Simulation summary

Na₃ZnF₆ [C2/m] by r2SCAN => density of states within about 0.2 eV of the Fermi level 0.966 states/eV per atom, shear modulus (Hill average) 17.17 GPa, Young's modulus (Hill average) 46.43 GPa, Poisson's ratio (Hill average) 0.352, longitudinal speed of sound in a polycrystal 4.783 km/s, transverse speed of sound in a polycrystal 2.283 km/s
In₂GaAs₂Sb [P3m1] by PBEsol => density of states within about 0.2 eV of the Fermi level 0.068 states/eV per atom